Computed values

Within r2SCAN molecular dynamics, the recoil ejection of HfCl from the surface of reconstruction of clean monoclinic HfO2(001) in which 2 Cl were then put in place of O at 2.8 per nm² (kick along the outward normal to the group HfCl as a whole with ligands that it shared with its neighbours, which has 5 Hf-O, 1 Hf-Cl and 1 Cl-Hf bonds to the surface and whose Hf lies 3.62 Å below the highest atom, 1.06 nm² cell at 0 K, one trajectory after a recoil of 25.31 eV) is found to have an outgoing polar angle θ_out of HfClO2 at the point of escape of 26 deg, an E∥ of HfClO2 as it clears the surface of 0.88 eV, a rovibrational kinetic energy of HfClO2 as it clears the surface of 1.38 eV, a slab kinetic energy at the moment of HfClO2 escape of 3.16 eV and a greatest atomic displacement in the substrate at the instant the recoiling HfClO2 escapes of 1.66 Å.
The recoil ejection of ZnF from the surface of rearranged amorphous InGaZnO4 with OH, then modified by adding 5.2 HF per nm² (kick along the outward normal to the group ZnF as a whole with ligands that it shared with its neighbours, which has 3 Zn-O, 1 Zn-F and 1 F-Zn bonds to the surface and whose Zn lies 3.80 Å below the highest atom, 1.16 nm² cell at 0 K, one trajectory after a recoil of 10.98 eV) was studied in r2SCAN molecular dynamics (remark: may be off, as the trajectory didn't conserve energy well; a learned potential made the glass), where its outgoing polar angle θ_out of ZnF2(OH2) at the point of escape equals 50 deg, its E∥ of ZnF2(OH2) as it clears the surface equals 0.43 eV, its rovibrational kinetic energy of ZnF2(OH2) as it clears the surface equals 1.02 eV, its slab kinetic energy at the moment of ZnF2(OH2) escape equals 2.33 eV and its greatest atomic displacement in the substrate at the instant the recoiling ZnF2(OH2) escapes equals 3.99 Å.